First-principles data

HfZrSi [P4/nmm] / PBEsol / average volume per atom: 18.6 Å^3/atom
Mg2Zn4SeS4Te [P3] / PET-MAD-S 1.6 (machine-learned potential) / average volume per atom: 22.5 Å^3/atom